Computed values

When the aqueous species Zn(C3H3NS)(H2O)5²⁺ (octahedral, singlet, ligand bound by 1 ring N; ligand, in any protonation state: thiazole) is calculated with B3LYP-D4/C-PCM with no outer waters, the bond distance from Zn to the endocyclic N atom of the ligand is 2.087 Å and the distance between zinc and the coordinated water oxygen is 2.151 Å.
When the aqueous species Zn(C3H4N2)(H2O)5²⁺ (octahedral, singlet, ligand bound by 1 ring N, protonated at ring N; ligand, in any protonation state: pyrazole) is calculated with B3LYP-D4/C-PCM with no outer waters, the bond distance from Zn to the endocyclic N atom of the ligand is 2.067 Å, the shortest zinc–water bond length is 2.135 Å and the longest Zn–OH2 bond length is 2.177 Å.
We ran B3LYP-D4/C-PCM with no outer waters on the aqueous [Zn(CH2N5)(H2O)5]⁺ ion (octahedral, singlet, ligand bound by 1 ring N; ligand, in any protonation state: 5-aminotetrazolate) and found that its bond distance from Zn to the endocyclic N atom of the ligand is 2.068 Å, its shortest zinc–water bond length is 2.122 Å and its longest Zn–OH2 bond length is 2.182 Å.
We ran B3LYP-D4/C-PCM with no outer waters on the aqueous [Zn(C3H4N2)(OH)(H2O)3]⁺ ion (trigonal bipyramidal, singlet, ligand bound by 1 ring N, protonated at ring N; ligand, in any protonation state: pyrazole) and found that its bond distance from Zn to the endocyclic N atom of the ligand is 2.027 Å, its d(Zn–OH) is 1.907 Å, its shortest zinc–water bond length is 2.114 Å and its longest Zn–OH2 bond length is 2.292 Å.